Calculated properties

With PBEsol, we obtain for a neutral O interstitial in IrO2 (P42/mnm) (24-atom cell) a maximum host-atom displacement Δr_max of 0.601 Å. With r2SCAN+D3(BJ), we obtain for SnSSe (P3m1) a length of lattice vector a of 3.743 Å and a lattice constant c of 30.41 Å. Calculations on cubic ordered Si0.875Ge0.125 (P-43m) with PET-OMat-S (machine-learned potential) yield a speed of sound (shear waves, polycrystal) of 4.673 km s⁻¹ and a Debye temperature derived from elastic moduli of 559.9 K. Calculations on the rhombohedral MnNi (10-10) surface (R-3m) (6.3 Å thick layer) with MEAM (force field) yield a surface energy per unit area of 1.70 J m-2. With PBE, we obtain for the rhombohedral ordered AlAs0.5Sb0.5 (11-20) surface (R3m) (6.3 Å thick layer) a CBM depth below vacuum of 4.94 eV. With optB88-vdW, we obtain for ZrTiSi2 (Pmn21) (remark: doubtful: it includes the strain energy of another functional's geometry) a formation energy from the elements of -0.77 eV atom⁻¹. With rev-vdW-DF2, we obtain for a (001)-oriented film of AuSn4 (about 10 Å thick, with antimony in place of the outermost tin) a density of electronic states g(E) within roughly 0.2 eV on either side of the Fermi level of 0.374 states/eV per atom. With PBEsol, we obtain for FeCoSi4 (C2/m) a density of electronic states g(E) within roughly 0.4 eV on either side of the Fermi level of 0.575 states/eV per atom.